Calculated properties

Compound, System, Method, Remark, Result
amorphous InGaZnO₄ generated with a cooling rate of 3 K/ps, "O atom (neighbours Ga at 1.87 Å (which has 5 O), In at 2.10 Å (5 O), In at 2.12 Å (4 O); 2.5 Å from the defect) at an O vacancy holding two H (charge 0; as two H on metals; the missing O was bonded to 3 In and 1 Zn; nearest metals Zn at 1.9 Å, In at 2.2 Å, In at 2.2 Å, In at 2.3 Å and Ga at 3.1 Å)", LAK on r2SCAN geometries, such values missed their lab check; a learned potential made the glass, ¹⁷O quadrupole coupling C_Q (eQV_zz/h) 4.54 MHz; EFG asymmetry parameter η 0.37
a-InZnO (In:Zn = 1:3), "O atom (bonded to 2 In and 2 Zn; to 2 In and 1 Zn without the defect; 3.48 Å from the defect) at an O vacancy (charge 0; the missing O was bonded to 2 In and 2 Zn; nearest metals Zn at 1.5 Å, In at 1.9 Å, In at 2.4 Å, Zn at 2.6 Å and Zn at 3.0 Å)", DFT (r2SCAN), "such values missed their lab check; a learned potential made the glass; it may ionize in a larger cell; includes a lasting rearrangement of the glass; the sign means little, as η is near 1", ¹⁷O quadrupole coupling C_Q (eQV_zz/h) -3.14 MHz; EFG asymmetry parameter η 0.96
"amorphous mixed oxide of indium, gallium and zinc in the atomic proportions 3:1:1", "O atom (bonded to 3 In and 1 Ga at 2.10 to 2.27 Å), quenched structure 1, no defects", r2SCAN with semicore states, such values missed their lab check; a learned potential made the glass, ¹⁷O quadrupole coupling C_Q (eQV_zz/h) -1.09 MHz
a-GaZnO (Ga:Zn = 2:1), "O atom (bonded to 2 Ga and 1 Zn; 2.44 Å from the defect) at interstitial H (charge -1; as H on metal; nearest metals Ga at 1.6 Å, Ga at 1.9 Å, Ga at 2.6 Å, Zn at 2.7 Å and Zn at 3.2 Å)", LAK on r2SCAN geometries, such values missed their lab check; a learned potential made the glass; usually not the lowest form at this charge, ¹⁷O quadrupole coupling C_Q (eQV_zz/h) 4.68 MHz
"amorphous mixed oxide of indium, gallium and zinc in the atomic proportions 1:3:6", "O atom (bonded to 1 Ga and 3 Zn; 2.58 Å from the defect) at an O vacancy holding two H (charge +2; as one H on metal and a hydroxyl; the missing O was bonded to 1 Ga and 3 Zn; nearest metals Ga at 1.8 Å, Zn at 2.1 Å, Zn at 2.3 Å, Zn at 2.8 Å and Zn at 3.3 Å)", DFT (r2SCAN), such values missed their lab check; a learned potential made the glass; the structure isn't a minimum in HSE06, ¹⁷O quadrupole coupling C_Q (eQV_zz/h) 3.85 MHz; EFG asymmetry parameter η 0.42
am-In₂O₃, "O atom (bonded to 3 In; 3.37 Å from the defect) at an O vacancy holding one H (charge +1; as H on metal; the missing O was bonded to 4 In; nearest metals In at 2.2 Å, In at 2.2 Å, In at 2.4 Å, In at 2.6 Å and In at 3.6 Å)", DFT (r2SCAN), such values missed their lab check; a learned potential made the glass; includes a lasting rearrangement of the glass, ¹⁷O quadrupole coupling C_Q (eQV_zz/h) 3.17 MHz; EFG asymmetry parameter η 0.65
"amorphous mixed oxide of indium, gallium and zinc in the atomic proportions 2:1:1", "O atom (bonded to 3 In and 1 Zn; 3.13 Å from the defect) at interstitial H (charge -1; as a hydroxyl; nearest metals Ga at 2.4 Å, Zn at 2.5 Å, In at 2.6 Å, Zn at 2.7 Å and Ga at 3.1 Å)", DFT (r2SCAN), "such values missed their lab check; a learned potential made the glass; metals trap two of the electrons, and in HSE06 such forms are almost never as stable as charge +1; includes a lasting rearrangement of the glass", ¹⁷O quadrupole coupling C_Q (eQV_zz/h) -1.84 MHz; EFG asymmetry parameter η 0.71
a-InZnO (In:Zn = 1:5), "O atom (bonded to 4 Zn at 1.91 to 1.98 Å), quenched structure 2, no defects", r2SCAN with semicore states, "such values missed their lab check; a learned potential made the glass; the sign means little, as η is near 1", ¹⁷O quadrupole coupling C_Q (eQV_zz/h) -1.80 MHz
am-Ga₂O₃, "O atom (bonded to 3 Ga; 3.56 Å from the defect) (the higher in coupling of 2 such) at an O vacancy holding two H (charge 0; as two H on metals; the missing O was bonded to 3 Ga; nearest metals Ga at 1.8 Å, Ga at 1.8 Å, Ga at 2.5 Å, Ga at 3.1 Å and Ga at 3.5 Å)", LAK on r2SCAN geometries, such values missed their lab check; a learned potential made the glass, ¹⁷O quadrupole coupling C_Q (eQV_zz/h) 5.63 MHz
"amorphous mixed oxide of indium, gallium and zinc in the atomic proportions 1:2:1", "O atom (bonded to 2 Ga and 1 Zn; 2.74 Å from the defect) at an O vacancy (charge +2; the missing O was bonded to 2 In and 1 Ga; nearest metals Ga at 2.0 Å, In at 2.0 Å, In at 2.9 Å, In at 3.4 Å and Ga at 3.5 Å)", DFT (r2SCAN), such values missed their lab check; a learned potential made the glass; includes a lasting rearrangement of the glass, ¹⁷O quadrupole coupling C_Q (eQV_zz/h) 4.60 MHz; EFG asymmetry parameter η 0.08
"amorphous mixed oxide of indium, gallium and zinc in the atomic proportions 5:1:6", "O atom (bonded to 2 In and 1 Zn; 2.56 Å from the defect) at interstitial H (charge -1; as H on metal; nearest metals In at 2.1 Å, In at 2.2 Å, In at 2.2 Å, In at 2.9 Å and Zn at 2.9 Å)", LAK on r2SCAN geometries, such values missed their lab check; a learned potential made the glass; usually not the lowest form at this charge, ¹⁷O quadrupole coupling C_Q (eQV_zz/h) 4.79 MHz
"amorphous mixed oxide of indium, gallium and zinc in the atomic proportions 4:1:1", "O atom (bonded to 1 In, 2 Ga and 1 Zn; 2.67 Å from the defect) at an O vacancy holding two H (charge 0; as two H on metals; the missing O was bonded to 3 In and 1 Zn; nearest metals In at 2.1 Å, In at 2.1 Å, In at 2.1 Å, In at 3.3 Å and In at 3.8 Å)", LAK on r2SCAN geometries, such values missed their lab check; a learned potential made the glass; includes a lasting rearrangement of the glass, ¹⁷O quadrupole coupling C_Q (eQV_zz/h) 2.80 MHz